Within r²SCAN+rVV10, the reaction [C5H9O2]* + HfCp(NMe2)3 → NMe2* + [C5H9O2]Hf(C5H5)(NMe2)2* (HfCp(NMe2)3 = (cyclopentadienyl)tris(dimethylamido)hafnium) at a full inhibitor layer of pivalic acid (bound by tBuCOOH → C5H9O2* + ½ H2; 3.4 per nm²) on bare copper(111) (1.48 nm² cell) (remark: a surface atom is drawn up, over an unknown barrier; an unconfirmed saddle) is found to have a Bader charge of the reacting Cu atom at the transition state of 0.40 e, a Bader charge of the reacting O atom at the transition state of -1.29 e, a Bader charge of the reacting Hf atom at the transition state of 2.44 e and a Bader charge of the reacting N atom at the transition state of -1.22 e.